DFT results

- monoclinic RbSO2H (space group C2/m), Ra(Rb) center (5-fold site), on 1 of 8 sublattice sites: DFT-HSE06 (remark: doubtful: the result may have an error that comes from the set-up or the analysis) mean distance from the doped site to its 5 nearest neighbours 2.944 Å
- β-CsBiS2, Sn(Bi) center, on 1 of 8 sublattice sites: DFT-PBEsol mean distance from the doped site to its 5 nearest neighbours 2.546 Å, change in volume per atom 0.957 %
- alpha-tungstia (space group P4/ncc), Pt(W) center, on 1 of 8 sublattice sites: DFT-r2SCAN mean distance from the doped site to its 5 nearest neighbours 1.901 Å
- tetragonal ZrGaSe (space group P4/nmm), P(Se) center, on 1 of 8 sublattice sites: DFT-r2SCAN (remark: doubtful: the result may have an error that comes from the set-up or the analysis) mean distance from the doped site to its 5 nearest neighbours 2.697 Å
- Sr2Rh2Ga3 (space group C2/m), Cu substituting for Rh, 1 in 8: DFT-r2SCAN mean distance from the doped site to its 5 nearest neighbours 2.569 Å, change in volume per atom 0.129 %
- monoclinic BaTiO3 (barium metatitanate) (space group P21/m), Sc(Ba) center, on 1 of 6 sublattice sites: DFT-HSE06 mean distance from the doped site to its 5 nearest neighbours 2.073 Å, change in volume per atom -5.072 %
- tetragonal Ca2RhPd3Ge4 (space group P-4m2), Li(Pd) center (5-fold site), 16.7% Li-doped: DFT-r2SCAN mean distance from the doped site to its 5 nearest neighbours 2.508 Å, change in volume per atom -0.048 %
- tetragonal HfW3N2 (space group P4mm), Bi(W) center (site 3 of 3), 8.33% Bi-doped: DFT-r2SCAN (remark: doubtful: the cell's symmetry or starting geometry may have kept it from a lower structure) mean distance from the doped site to its 5 nearest neighbours 2.512 Å
- Sc5Te3 (space group P-31m), In substituting for Sc (5-fold site), 1 in 30: DFT-r2SCAN (remark: doubtful: a label or description may not fit the structure that was computed) mean distance from the doped site to its 5 nearest neighbours 2.900 Å
- monoclinic CsHF (space group C2/m), Ba(Cs) center, on 1 of 8 sublattice sites: DFT-PBEsol mean distance from the doped site to its 5 nearest neighbours 2.553 Å, change in volume per atom 31.19 %
- monoclinic LaY4LuO9 (space group Cm), N(O) center (next to 2 La and 3 Y), on 1 of 27 sublattice sites: DFT-r2SCAN (remark: doubtful: the result may have an error that comes from the set-up or the analysis) mean distance from the doped site to its 5 nearest neighbours 2.557 Å
- tetragonal CaZrFe4Si4 (space group P4/mmm), Al(Si) center (5-fold site), on 1 of 16 sublattice sites: DFT-PBEsol (remark: doubtful) mean distance from the doped site to its 5 nearest neighbours 2.329 Å